| formula | symmetry | theory | remark | result |
|---|---|---|---|---|
| monoclinic Al3BN4 | Cm | r2SCAN | - | hole mass (along b) 0.86 m_e; hole mass (at 12° from a) 2.5 m_e; hole mass (at 12° from the normal to the ab plane) 4.2 m_e |
| monoclinic PbPtH2F8 | C2/m | r2SCAN+rVV10 | - | hole mass (along c) 0.67 m_e; hole mass (along b) 2.4 m_e |
| Hf2Co2Pt2ZnAl | P-4m2 | r2SCAN | - | largest spin moment within a sphere 1.65 μB; best other order less best altermagnet -1.1 meV per magnetic atom |
| CuAu5Bi | P4/mmm | r2SCAN | - | formation energy 0.05 eV per atom |
| rhombohedral CsInAl2Br8 (cesium indium aluminum bromide) | R-3 | r2SCAN+rVV10 | - | electron mass (in the ab plane) 0.46 m_e; electron mass (along c) 0.73 m_e |
| rhombohedral Ge2Te3 | R-3m | r2SCAN+rVV10 | - | interband ε2 (3 eV) 27; interband ε2 (5 eV) 4.7 |
| trigonal Nb3SeIBr3Cl3 | P3m1 | r2SCAN+rVV10 | - | bulk modulus 28 GPa |
| orthorhombic RaDyAgTe3 (radium dysprosium silver telluride) | Cmcm | HSE06 | 4f levels left out | computed least direct gap 1.72 eV; computed band gap with spin-orbit coupling 1.13 eV; computed least direct gap with spin-orbit coupling 1.50 eV |
| rhombohedral Li4Ce3YSe8 (lithium cerium yttrium selenide) | R-3m | r2SCAN | - | mean electron effective mass 0.88 electron masses |
| orthorhombic Ca6Zn5Al intermetallic | Cmmm | r2SCAN | - | shear modulus 24.0 GPa; Young's modulus 59.1 GPa; Poisson ratio 0.23; density 3.34 g/cm³; hydrostatic bulk modulus 36.9 GPa; universal anisotropy index 1.4 |
| monoclinic AuSb2O6 | P2_1/c | r2SCAN | - | formation energy -1.03 eV per atom |
| KCaPuF6 | P-31c | r2SCAN+U | - | nearest neighbours (Ca–F) 2.26 Å; nearest neighbours (Pu–F) 2.30 Å; nearest neighbours (K–F) 2.68 Å |
| ScCoC | P42/mmc | r2SCAN | metallic, and in good metals electrons carry most of the heat | bulk over shear modulus 2.05; longitudinal sound speed 7.13 km/s; transverse sound speed 3.88 km/s; mean sound speed 4.33 km/s; Debye temperature 548 K; minimum lattice thermal conductivity 1.5 W/(m K) |
| Ra2UHfO6 | Fm-3m | r2SCAN+U | - | net magnetic moment 0.00 μB per atom |
| monoclinic Pb2ZnTeO6 | C2/m | r2SCAN | - | hole mass (along b) 1.3 m_e; hole mass (at 3° from a) 1.8 m_e; hole mass (at 3° from the normal to the ab plane) 2.3 m_e |
| monoclinic tin(II) tetrafluoroborate | C2/m | r2SCAN+rVV10 | - | gap slope with pressure -27.0 meV/GPa; computed gap slope with log volume 1.13 eV; computed least direct gap slope with log volume 0.56 eV; hydrostatic bulk modulus 41.8 GPa |